Calculated properties

We ran optB86b-vdW on r2SCAN geometries on interstitial Mn in NbSi2 in P6222 (remark: not checked against measurements) and found that its solution energy (against bulk Mn) is 1.74 eV. When interstitial Ti in amorphous Si₄O₅N₂ (net charge +3, Fermi energy at midgap, cell average over ground-state sites) is calculated with r2SCAN meta-GGA (remark: not checked against measurements; a learned potential made the glass), the solution energy (against bulk Ti) is 3.67 eV and the solution energy (against a free Ti atom) is -0.98 eV. When Be on C's site in WC in P-6m2 (rich limits set by the pure elements or spontaneous vacancies, ignoring other compounds) is calculated with PBEsol on r2SCAN geometries (remark: not checked against measurements), the solution energy (W-rich, Be from bulk Be) is 3.18 eV and the solution energy (C-rich, Be from bulk Be) is 3.67 eV. We ran r2SCAN meta-GGA on In on Si's site in Ni2Si in Pnma (rich limits set by the pure elements or spontaneous vacancies, ignoring other compounds) (remark: not checked against measurements) and found that its solution energy (Ni-rich, In from bulk In) is 0.30 eV and its solution energy (Si-rich, In from bulk In) is 1.88 eV. We ran optB86b-vdW on r2SCAN geometries on an In_N center in NNb₂ in P3̄1m, #162 (lowest-energy inequivalent site, rich limits bounded by the elemental phases or spontaneous vacancy formation, competing compounds not considered) (remark: not checked against measurements) and found that its solution energy (Nb-rich, In from bulk In) is 6.38 eV and its solution energy (N-rich, In from bulk In) is 9.53 eV. We ran HSE06 on r2SCAN geometries on interstitial Mo in amorphous ZrSiO₄ (net charge +3, Fermi energy at midgap, cell average over ground-state sites) (remark: not checked against measurements; a learned potential made the glass) and found that its solution energy (against a free Mo atom) is -4.52 eV. We ran RPBE on r2SCAN geometries on a Na_Ta center in CTa in Fm3̄m, #225 (chemical potentials bounded by the elemental phases or spontaneous vacancy formation, competing compounds not considered) (remark: not checked against measurements) and found that its solution energy (Ta-rich, Na from bulk Na) is 2.25 eV and its solution energy (C-rich, Na from bulk Na) is 1.83 eV. We ran rev-vdW-DF2 on r2SCAN+rVV10 geometries on one Kr atom in amorphous Al3O3N (at one cell's lowest site, centred 2.11 Å from the nearest atom of the undisturbed glass, closest contact Kr to O 2.55 Å) (remark: not checked against measurements; a learned potential made the glass) and found that its solution energy (from the free gas, negative if bound) is 2.89 eV. We ran optB86b-vdW on r2SCAN geometries on a Sb_Cu center in Al₂Cu in I4/mcm, #140 (chemical potentials bounded by the elemental phases or spontaneous vacancy formation, competing compounds not considered) (remark: not checked against measurements) and found that its solution energy (Cu-rich, Sb from bulk Sb) is 2.13 eV and its solution energy (Al-rich, Sb from bulk Sb) is 1.65 eV. We ran RPBE on r2SCAN geometries on interstitial Y in amorphous Ta₅₀C₂₅N₂₅ (initial guess: largest voids, structure relaxed, mean across sites) (remark: not checked against measurements; a learned potential made the glass; an estimate, as the glass settled further at some sites) and found that its solution energy (against bulk Y) is -0.28 eV. When He trapped at a vacancy of Si in ZrSi2 in Cmcm (the lowest of the inequivalent Si sites, He next to 4 Zr and 6 Si, including the vacancy's formation, He taken from He gas, removed Si referred to the pure element) is calculated with r2SCAN+rVV10 on rescaled r2SCAN geometries (remark: not checked against measurements), the solution energy (without zero-point energy) is 2.24 eV and the solution energy (with zero-point energy from r2SCAN) is 2.30 eV. We ran RPBE on r2SCAN geometries on a Ga_Rh center in AlRh in Pm3̄m, #221 (chemical potentials bounded by the elemental phases or spontaneous vacancy formation, competing compounds not considered) (remark: not checked against measurements) and found that its solution energy (Rh-rich, Ga from bulk Ga) is 2.89 eV and its solution energy (Al-rich, Ga from bulk Ga) is 1.31 eV. When an extra Ir atom in amorphous sp²-bonded BN (q = 0, ensemble mean over amorphous models, lowest-energy site in each) is calculated with r2SCAN meta-GGA (remark: not checked against measurements; the glass is a bond-switching model; the guest binds to a flaw of the glass in some cells; the glass settled further in some cells), the solution energy (against bulk Ir) is 2.35 eV and the solution energy (against a free Ir atom) is -4.76 eV. When a Mgᵢ center in N₅Ta₄ in I4/m, #87 is calculated with r2SCAN meta-GGA (remark: not checked against measurements), the solution energy (against bulk Mg) is -0.39 eV. When a Ruᵢ center in N₃Ta₄ in I4/mmm, #139 (defect rock salt, vacancies ordered) is calculated with optB86b-vdW on r2SCAN geometries (remark: not checked against measurements), the solution energy (against bulk Ru) is 5.75 eV. We ran r2SCAN+rVV10 on r2SCAN geometries on interstitial In in amorphous Zr₂Al₂O₇ (net charge +2, Fermi energy at midgap, cell average over ground-state sites) (remark: not checked against measurements; a learned potential made the glass) and found that its solution energy (against bulk In) is 1.04 eV and its solution energy (against a free In atom) is -1.61 eV.